triclinic Sn2S3O12 [P-1, #2] / r²SCAN / elastic stiffness constant C24: 4.3 GPa / elastic stiffness constant C25: -1.8 GPa / elastic stiffness constant C26: -11.6 GPa / elastic stiffness constant C34: -0.1 GPa / elastic stiffness constant C35: 0.0 GPa / elastic stiffness constant C36: 5.7 GPa
cubic Fe4Cu3YbO12 [Im-3, #204] / r2SCAN+U / net magnetic moment μ: 0.0 Bohr magnetons per atom